3C-SiC (F-43m), As on Si's site, charge +1, no free-carrier scattering, 1e20 defects/cm³ by PBEsol (partly with r²SCAN force constants) + T-matrix and Boltzmann transport (remark: the same calculation in r2SCAN missed its lab check on dopants that give free carriers) → average inverse relaxation time for phonon-defect scattering at 2 THz (mass term only) 0.24 ns⁻¹, average inverse relaxation time for phonon-defect scattering at 3 THz (mass term only) 1.6 ns⁻¹, average inverse relaxation time for phonon-defect scattering at 4 THz (mass term only) 8.2 ns⁻¹, average inverse relaxation time for phonon-defect scattering at 6 THz (mass term only) 160 ns⁻¹, average inverse relaxation time for phonon-defect scattering at 8 THz (mass term only) 93 ns⁻¹, average inverse relaxation time for phonon-defect scattering at 12 THz (mass term only) 50 ns⁻¹